At the HISS level, the neutral As self-interstitial in USAs (P4/nmm, tetragonal) (24-atom cell) shows a net spin moment of the cell of 16.77 μB and a largest spin moment on one atom of 2.390 μB. At the GGA-PBEsol level, a neutral missing O atom in Cd$_2$OS (P3m1, trigonal) (36-atom cell, from the pure elements) shows a formation energy of 2.55 eV. At the HISS+SOC level, an IrAsTe(001) slab (P2$_1$/c, monoclinic) (12.4 Å film) shows a theoretical smallest direct gap of 1.030 eV. According to PET-OMAD-S (machine-learned potential), the (110) surface of ZrCd (P4/nmm) (4.3 Å film) has a surface energy of 1.27 J/m². At the MS1 level, a neutral missing Sc atom (site 4 of 4) in Sc$_4$InGaN$_6$ (Pmm2, orthorhombic) (24-atom cell) (remark: doubtful: the moment doesn't fit the electron count, so bands are partly filled on this k-mesh) shows a theoretical widest gap near the Fermi level of 0.834 eV and a theoretical gap between filled and empty levels of 0.000 eV. At the r²SCAN level, SrAlSi2 (P-3m1) shows a density of states within about 0.4 eV of the Fermi level of 0.170 states/eV per atom. According to HSE06, S substituting for O in K3MoO3F3 (R3) (1 in 12) has a theoretical widest gap near the Fermi level of 3.848 eV and a theoretical gap between filled and empty levels of 3.848 eV. According to PET-OMAD-S (machine-learned potential), CdHgSSe (Pmn2$_1$, orthorhombic) has a formation energy of -0.38 eV per atom. At the PET-OMat-S (machine-learned potential) level, a HgGeS(11-20) slab (P3m1, trigonal) (5.3 Å film) shows a surface energy of 0.22 J/m². According to HSE06, a neutral C vacancy (site 3 of 4) in Hf6NbC4N3 (Cm) (42-atom cell) has a density of states within about 0.4 eV of the Fermi level of 0.192 states/eV per atom. At the LDA level, a thin film exposing the (101) face of Nb$_2$Co (about 10 Å thick, with Mn for the outermost Co) shows a theoretical band gap of 0.00 eV. According to r²SCAN, the (110) surface of PtPd8As2 (C2/m) (3.8 Å film) has a density of states within about 0.2 eV of the Fermi level of 0.715 states/eV per atom.